Calculated properties

Formula, Case, Theory, Remark, Electron affinity [eV]
SnO, sheet, RPBE, -, 2.3
BN, "sheet, biaxial in-plane strain ε = +0.75%", DFT (PBE), -, 1.2
ordered Ga2Se0.5S2.5, "sheet, with the lattice vectors of Sc4SeS5", r2SCAN+D3(BJ), doubtful, 3.8
ZrS2, "sheet, +1.5% uniaxial strain along a shortest lattice vector, other dimensions held", SCAN, -, 5.2
BiSbSe3, "sheet, biaxial in-plane strain ε = -1.2%", hybrid DFT (HSE06), doubtful, 4.8
HfTiAs2Br2, sheet, hybrid DFT (HSE06), doubtful, 3.5
WSe2, "sheet, biaxial in-plane strain ε = +2%", DFT (r2SCAN), -, 4.0
MoS2, "sheet, uniaxially strained in-plane by +1.6%, normal to a shortest lattice vector", DFT (LDA), -, 4.3
MnBi2Se4, sheet, DFT (PBE), -, 4.7
WMoS4, "sheet, +2% biaxial strain in its plane", hybrid DFT (HSE06), -, 4.2
PtSe2, "sheet, biaxial in-plane strain ε = +2.4%", DFT (PBE), -, 4.5
MnBiSbTe4, sheet, DFT (PBEsol), -, 4.2
Sb4S3Se3, "sheet, +1% biaxial strain in its plane", DFT (PBEsol), doubtful, 4.6
BiSbSe2Te, sheet, rSCAN, -, 4.7
Ga3As2N, sheet, HSE03, -, 3.9
ordered InSe0.5S0.5, sheet, DFT (r2SCAN), doubtful, 4.4
As2S3, sheet, DFT (PBE), -, 4.6
ordered BiScSe0.5Te2.5, sheet, DFT (PBE), doubtful, 3.5
CaZnCl4, "sheet, biaxial in-plane strain ε = +0.75%", HSE06@PBE, -, 3.5
CoCl2, "sheet, biaxial in-plane strain ε = +1.2%", hybrid DFT (HSE06), -, 4.0
Pb3GeSSe2Te, "sheet, ε = +1.5% along the shortest lattice translation, zero transverse strain", HSEsol, doubtful, 3.6
ordered Hf0.5Zr0.25Ti0.25S2, sheet, DFT (r2SCAN), -, 5.6
WS2, "sheet, biaxial in-plane strain ε = +1.5%", DFT (PBEsol), -, 4.1
Sb2AsPSe8, sheet, HSE06@PBE, -, 4.5